Computed values

At the r2SCAN+rVV10 level, monoclinic HgCdO₂ (100) with a Fe2P-type Pd₂Si (10-10) overlayer shows a closest atomic contact across the interface of 1.63 Å and an interface dipole (ID) of -0.223 eV. According to r2SCAN+rVV10, cubic ZnS (111)A with a cubic YH₂ (111) overlayer, fit 2 (remark: this method failed a lab check: work of separation) has an ideal work of separation of 1.16 J/m². At the r²SCAN level, CsLaO₂ (R-3m, no. 166) shows a calculated E_g of 3.04 eV. At the r2SCAN+rVV10 level, P4/mmm PdHg(101) on R-3 CaSnF6(11-20) (remark: this method failed a lab check: work of separation) shows an ideal work of separation of 0.388 J/m². According to r2SCAN+rVV10, Fm-3m Ag(110) on Im-3m Nb(110) has an ideal work of separation of 2.87 J/m², a closest atomic contact across the interface of 2.73 Å and a contact potential difference Φ(Ag) − Φ(Nb) of -0.494 eV. At the HSE06 level, BiMgZnInO₆ (R3, no. 146) (carriers: electrons) (remark: or more) shows a smallest HSE06-calculated vertical energy difference between the electron band and the next band near the CB edge of 3 eV. At the r²SCAN level, CaSi on top of BeTe (110) shows an interface energy E_int of -1.17 J/m². At the r2SCAN+rVV10 with HSE06 band edges level, P63mc CdS(10-10) on P21 Te2O5(100) shows a valence band discontinuity ΔE_v (positive if higher in CdS) of 1.23 eV and a conduction band discontinuity ΔE_c (positive if higher in CdS) of 0.0851 eV. According to r2SCAN+rVV10, I4/mmm MoSi2(001) on Fm-3m Cs2PbCl6(100) (remark: this method failed a lab check: work of separation) has an ideal work of separation of 0.436 J/m². At the r2SCAN+rVV10 level, Fm-3m RbF(100) on Pm-3m PbTiO3(100), fit 2 shows an ideal work of separation of 0.603 J/m², a closest atomic contact across the interface of 1.94 Å and an interface dipole (ID) of -2.21 eV. According to r2SCAN+rVV10, cubic BAs (110) with a rhombohedral HgIn (11-20) overlayer (remark: this method failed a lab check: work of separation) has an ideal work of separation of 1.18 J/m². At the r2SCAN+rVV10 level, chalcopyrite AgInTe₂ (001) with a cubic VN (100) overlayer shows a closest atomic contact across the interface of 2.85 Å and an interface dipole (ID) of -1.97 eV. According to r2SCAN+rVV10, trigonal SiO₂ (10-10) with a tetragonal MoO₂ (100) overlayer has a closest atomic contact across the interface of 1.65 Å. According to r2SCAN+rVV10 with HSE06 band edges, tetragonal BaWO₄ (001)/rock-salt NiO (100) has a valence band discontinuity ΔE_v (positive if higher in BaWO₄) of -2.26 eV and a conduction band discontinuity ΔE_c (positive if higher in BaWO₄) of -0.676 eV. According to r2SCAN+rVV10, orthorhombic K₂PtS₂ (001) with a cubic ZnS (110) overlayer, fit 3 has an ideal work of separation of 0.254 J/m², a closest atomic contact across the interface of 3.24 Å and an interface dipole (ID) of 1.02 eV. According to r2SCAN+rVV10, cubic perovskite RbCaF₃ (100) with a tetragonal MgF₂ (110) overlayer has an ideal work of separation of 1.04 J/m², a closest atomic contact across the interface of 1.97 Å and an interface dipole (ID) of 2.45 eV.